First-principles data

initially bare amorphous HfO2, then modified (added HF: 10.0 per nm²), recoil ejection of HF from the surface, kick along the outward normal to the group HF as a whole, which has 1 F-Hf bond to the surface and whose F lies 1.84 Å below the highest atom, 1.19 nm² cell at 0 K, one trajectory after a recoil of 1.57 eV; r2SCAN molecular dynamics (remark: may be off, as the trajectory didn't conserve energy well; a learned potential made the glass); attractive force drawing HF back to the surface after 13.3 fs: 0.58 eV/Å; attractive force drawing HF back to the surface after 28.3 fs: 0.58 eV/Å; attractive force drawing HF back to the surface after 44.8 fs: 0.66 eV/Å; attractive force drawing HF back to the surface after 65.8 fs: 0.46 eV/Å; attractive force drawing HF back to the surface after 92.8 fs: 0.27 eV/Å; attractive force drawing HF back to the surface after 125.8 fs: 0.13 eV/Å